Computed values

1. α-cristobalite SiO2(101) with 4.9 single Si-OH groups per nm², etch step (*O)3Si(OH) + HCl(g) → (*O)2SiCl(OH) + *OH (HCl breaking the Si-O back bond), 1.63 nm² supercell: r²SCAN+rVV10 ΔZPE of activation from the adsorbed state 0.08 eV, zero-point energy correction to the transition-state energy, relative to the separated reactants 0.15 eV, change in zero-point energy on adsorption, before reaction 0.06 eV, zero-point contribution to the reaction energy, referenced to the separated reactants and taken to the product 0.15 eV
2. amorphous phase of In-Ga-Zn-O with 3:2:1 cation stoichiometry, O atom (bonded to 1 In and 2 Ga; 3.94 Å from the defect) at an O vacancy holding one H (charge +1; as H on metal; the missing O was bonded to 2 In and 2 Ga; nearest metals Ga at 2.1 Å, In at 2.2 Å, In at 2.2 Å, Ga at 2.4 Å and In at 3.5 Å): DFT-r2SCAN (remark: not checked against measurements; a learned potential made the glass; without the cell's charged background, about 0.2 eV higher per unit of positive charge; with the core hole its sign may differ) initial-state O 1s core-level binding energy shift relative to the O average in the defect-free film 0.05 eV, change in the atom's initial-state O 1s binding energy on introducing the defect 0.20 eV
3. oxygen vacancy after H addition in the near-interface region of Al2O3 (amorphous) on In2O3(001) (bixbyite), a-Al2O3 side of interface 1, d = 1.9 Å: TASK (remark: one site in one model; one charge is only metastable; the passivant doesn't stay bonded at the defect; includes a wider rearrangement of the stack; its depth differs with its charge; the same calculation in HSE06 missed its lab check) (+3/+1) charge-transition level measured from the valence-band top of bixbyite In2O3 2.90 eV
4. baddeleyite-type HfO2, Au_i defect, charge 0, spin 1/2, about C1 symmetry, nucleus: Au with 3 O at 2.17 to 2.35 Å and 4 Hf at 2.59 to 2.81 Å, part of the defect and with the most spin: DD-PBE0 on HSE06 geometries (remark: this charge is never the stable one) net unpaired spin inside the atomic Voronoi polyhedron 0.288 electrons